Calculated properties

| compound | symmetry | system | theory | result |
|---|---|---|---|---|
| AlBP2 | #115 | -1% isotropic strain within the (001) plane | DFT-PBEsol | energy relative to the unstrained structure 2.152 meV/atom; ⟨σ∥⟩ (tension positive) -2.179 GPa |
| ZnBeS2 | #115 | uniaxial [001] strain of -1.5% | PET-OMat-S (machine-learned potential) | energy relative to the unstrained structure 1.039 meV/atom; stress along the uniaxial loading direction (positive for tension) -1.256 GPa |
| tantalum(V) oxide (Ta2O5) | #59 | uniaxial [010] strain of -1.5% | DFT (r2SCAN) | energy relative to the unstrained structure 2.491 meV/atom; stress along the uniaxial loading direction (positive for tension) -3.846 GPa |
| Ta2TiCo9 | P-3m1 | +3% biaxial strain in the (0001) plane | EAM (force field) | energy relative to the unstrained structure 23.18 meV/atom; ⟨σ∥⟩ (tension positive) 9.345 GPa |
| HfTiSi2O8 | C222 | -2.25% uniaxial strain along [010] | PET-MAD-S 1.6+D3(BJ) (machine-learned potential) | energy relative to the unstrained structure 3.526 meV/atom; stress along the uniaxial loading direction (positive for tension) -4.657 GPa |
| HgZn3Se2Te2 | P3m1 | +1.5% uniaxial strain along [11-20] | BLYP | energy relative to the unstrained structure 0.772 meV/atom; stress along the uniaxial loading direction (positive for tension) 0.622 GPa |
| Sn3TiS3Se5 | #156 | +1.6% strain along [1-100], no Poisson relaxation | optB88-vdW | energy relative to the unstrained structure 1.760 meV/atom; stress along the uniaxial loading direction (positive for tension) 1.530 GPa |
| perovskite potassium tantalum oxide | - | -0.75% isotropic strain within the (110) plane | rVV10 | energy relative to the unstrained structure 1.899 meV/atom; ⟨σ∥⟩ (tension positive) -2.965 GPa |
| AlSiCN | #156 | -3% isotropic strain within the (11-20) plane | vdW-DF3-opt1 | energy relative to the unstrained structure 28.37 meV/atom; ⟨σ∥⟩ (tension positive) -14.48 GPa |
| wurtzite MgSe | P63mc | +3.6% biaxial strain in the (11-20) plane, other dimensions held | DFT (r2SCAN) | energy relative to the unstrained structure 22.24 meV/atom; ⟨σ∥⟩ (tension positive) 3.566 GPa |
| zinc aluminate spinel | - | uniaxial [110] strain of -1.5% | DFT (LDA) | energy relative to the unstrained structure 2.068 meV/atom; stress along the uniaxial loading direction (positive for tension) -4.576 GPa |
| antiperovskite SnCa3O | - | +2.25% isotropic strain within the (110) plane | DFT (LDA) | energy relative to the unstrained structure 9.150 meV/atom; ⟨σ∥⟩ (tension positive) 3.242 GPa |
| In7N2P4As | #160 | -2.25% strain along [11-20], no Poisson relaxation | DFT (r2SCAN) | energy relative to the unstrained structure 4.543 meV/atom; stress along the uniaxial loading direction (positive for tension) -2.900 GPa |
| InSc2Y3N6 | #12 | uniaxial [010] strain of +2.4% | DFT-PBEsol | energy relative to the unstrained structure 6.192 meV/atom; stress along the uniaxial loading direction (positive for tension) 6.093 GPa |
| GaIn2Na3O6 | #162 | +2% strain along [0001], no Poisson relaxation | DFT-PBEsol | energy relative to the unstrained structure 3.095 meV/atom; stress along the uniaxial loading direction (positive for tension) 4.056 GPa |
| RhZnF6 | #148 | +2.4% isotropic strain within the (0001) plane | SevenNet-0 (machine-learned potential) | energy relative to the unstrained structure 1.134 meV/atom; ⟨σ∥⟩ (tension positive) 0.617 GPa |